First-principles data

Q: What does r²SCAN-D4//ωB97X-D3(BJ) give for the reaction WO2F(g) + e⁻ → WO2(g) + F⁻(g) (remark: not checked against measurements)?
A: The E_th (thermochemical, 0 K) is 3.07 eV.

Task: estimate the PBE0-D3(BJ)//ωB97X-D3(BJ) result for the gas-phase ion-pair formation e⁻ + CF3CH=CF2 → CF3CHCF⁺ (rearranged) + F⁻ + e⁻ (parent molecule: 1,1,3,3,3-pentafluoropropene) (remark: not checked against measurements).
Answer: E_th (thermochemical, 0 K) 9.04 eV

Q: What does r²SCAN-D4//ωB97X-D3(BJ) give for the EI fragmentation LuF + e⁻ → F⁺ + Lu + 2e⁻ in the gas phase (remark: not checked against measurements; includes a large, rough spin-orbit shift; an atom's spin-orbit lowering may be too small)?
A: The E_th (thermochemical, 0 K) is 24.74 eV.

Q: What does ωB97M-V//ωB97X-D3(BJ) give for the gas-phase dissociative ionization e⁻ + IrBr(CO)3 → IrBr(CO)2 + CO⁺ + 2 e⁻ (remark: not checked against measurements)?
A: The E_th (thermochemical, 0 K) is 15.73 eV.

Q: What does PBE0-D3(BJ)//ωB97X-D3(BJ) give for the gas-phase reaction e + Nb(SH) → Nb⁺ + SH + 2e (remark: not checked against measurements; an atom's spin-orbit lowering may be too small)?
A: The E_th (thermochemical, 0 K) is 10.42 eV.

Q: What does CCSD(T)//ωB97X-D3(BJ) give for the gas-phase dissociative electron attachment e⁻ + GaMeI2 → GaMeI⁻ + I (remark: not checked against measurements)?
A: The E_th (thermochemical, 0 K) is 0.93 eV.

Q: What does B2GP-PLYP-D3(BJ)//ωB97X-D3(BJ) give for the electron-impact fragmentation of BH2(CO) gas into the cation BH(CO)⁺ and the atomic anion H⁻ (remark: not checked against measurements)?
A: The E_th (thermochemical, 0 K) is 12.43 eV.

Q: What does ωB97M-V//ωB97X-D3(BJ) give for the ionizing collision of an electron with a free BF2I molecule producing BF2 + I⁺ + 2e (remark: not checked against measurements)?
A: The E_th (thermochemical, 0 K) is 13.85 eV.

Q: What does r²SCAN-D4//ωB97X-D3(BJ) give for the gas-phase ion-pair formation e⁻ + SeCl(NMe2) → Se(NMe2)⁺ + Cl⁻ + e⁻ (remark: not checked against measurements)?
A: The E_th (thermochemical, 0 K) is 6.78 eV.

Task: estimate the PBE0-D3(BJ)//ωB97X-D3(BJ) result for the gas-phase dissociative ionization e⁻ + TaCl5(NMe3) → TaCl4(NMe3) + Cl⁺ + 2 e⁻ (remark: not checked against measurements).
Answer: E_th (thermochemical, 0 K) 16.46 eV

Task: estimate the PBE0-D3(BJ)//ωB97X-D3(BJ) result for the gas-phase dissociative electron attachment e⁻ + Y(SMe)3 → Y(SMe)2⁻ (rearranged) + SMe (remark: not checked against measurements).
Answer: E_th (thermochemical, 0 K) 2.84 eV

Q: What does r²SCAN-D4//ωB97X-D3(BJ) give for the gas-phase dissociative ionization e⁻ + GeH(NMe2) → Ge(NMe2) + H⁺ + 2 e⁻ (remark: not checked against measurements)?
A: The E_th (thermochemical, 0 K) is 16.47 eV.

Task: estimate the PBE0-D3(BJ)//ωB97X-D3(BJ) result for the gas-phase dissociative electron attachment e⁻ + Ru(EtCp)2 → Ru(EtCp)⁻ + EtCp (remark: not checked against measurements; a ground state's spin is unsure).
Answer: E_th (thermochemical, 0 K) 5.34 eV

Task: estimate the ωB97M-V//ωB97X-D3(BJ) result for the gas-phase dissociative ionization e⁻ + PtO(OH)2 → Pt(OH)2 + O⁺ + 2 e⁻ (remark: not checked against measurements; a ground state's spin is unsure).
Answer: E_th (thermochemical, 0 K) 16.59 eV

Task: estimate the r²SCAN-D4//ωB97X-D3(BJ) result for the gas-phase dissociative ionization e⁻ + BCl(NEtMe) → BCl⁺ + NEtMe + 2 e⁻ (remark: not checked against measurements).
Answer: E_th (thermochemical, 0 K) 13.38 eV

Task: estimate the B2GP-PLYP-D3(BJ)//ωB97X-D3(BJ) result for dissociative ionization of gaseous BCl2(OH) by electron impact to give BCl2 + OH⁺ + 2 e⁻ (remark: not checked against measurements).
Answer: E_th (thermochemical, 0 K) 19.17 eV